First-principles data

tetragonal BaTiO3 (P4mm, no. 99), +2.4% biaxial strain in the (100) plane by r²SCAN+D3(BJ) -> strain energy 9.997 meV atom⁻¹, mean in-plane stress σ_∥ (positive = tensile) 4.872 GPa
LiHgP (F-43m), +3% biaxial strain in the (111) plane, other dimensions held by PET-MAD-S 1.6+D3(BJ) (machine-learned potential) -> strain energy 14.12 meV atom⁻¹, mean in-plane stress σ_∥ (positive = tensile) 3.767 GPa
W4Mo3 (C2/m, no. 12), +1.5% uniaxial strain along [001] by EAM (force field) -> strain energy 4.024 meV atom⁻¹, σ (uniaxial, tension positive) 5.381 GPa
W2IrPt (Pmm2, no. 25), +3% uniaxial strain along [010], other dimensions held by MACE-MPA-0 (machine-learned potential) -> strain energy 23.07 meV atom⁻¹, σ (uniaxial, tension positive) 15.30 GPa
Pb3SnS2Se2 (Pmmm, no. 47), -3% uniaxial strain along [100], other dimensions held by PET-OMAD-S (machine-learned potential) -> strain energy 6.687 meV atom⁻¹, σ (uniaxial, tension positive) -2.763 GPa
Ta4WN5 (P-6m2, no. 187), +2% uniaxial strain along [0001], other dimensions held by PET-OMat-S (machine-learned potential) -> strain energy 8.855 meV atom⁻¹, σ (uniaxial, tension positive) 12.70 GPa
CoZnTe2 (R3m), +3% uniaxial strain along [1-100], other dimensions held by MACE-MPA-0 (machine-learned potential) -> strain energy 5.020 meV atom⁻¹, σ (uniaxial, tension positive) 2.022 GPa
In3P2As (Pmm2, no. 25), +2% biaxial strain in the (001) plane by GFN1-xTB (tight binding) -> strain energy 4.187 meV atom⁻¹, mean in-plane stress σ_∥ (positive = tensile) 1.259 GPa